* V5Mn4Ga (P4/mmm, tetragonal): r²SCAN partial DOS of V 3d states at EF per eV and V atom 0.92, partial DOS of Mn 3d states at EF per eV and Mn atom 0.38, partial DOS of Ga 4s states at EF per eV and Ga atom 0.047, partial DOS of Ga 4p states at EF per eV and Ga atom 0.20
* LaAu2GaAl (P4/nmm, tetragonal): r²SCAN partial DOS of La 5d states at EF per eV and La atom 1.03, partial DOS of La 4f states at EF per eV and La atom 0.10, partial DOS of Au 5d states at EF per eV and Au atom 0.12, partial DOS of Ga 4s states at EF per eV and Ga atom 0.058, partial DOS of Ga 4p states at EF per eV and Ga atom 0.36, partial DOS of Al 3p states at EF per eV and Al atom 0.58